Calculated properties

Task: estimate the DFT-HSE06 result for a (010)-oriented surface of AuLa4Br5 [C2/m, no. 12] (slab thickness = 6.1 Å) (remark: doubtful: it includes the strain energy of another functional's geometry).
Answer: γ_surf 0.5 J m⁻²

Q: What does DFT-PBEsol give for a (0001)-oriented surface of GaIn8Mg6 [R-3, no. 148] (slab thickness = 12.2 Å)?
A: The γ_surf is 0.5 J m⁻².

Q: What does AM05 give for a (010)-oriented surface of Al4Ni2HfY [Amm2, no. 38] (slab thickness = 4.1 Å) (remark: doubtful: it includes the strain energy of another functional's geometry)?
A: The γ_surf is 2.0 J m⁻².

Q: What does DFT-PBEsol give for a (001)-oriented surface of Rh2W [I41/amd, no. 141] (slab thickness = 22.9 Å)?
A: The γ_surf is 3.5 J m⁻².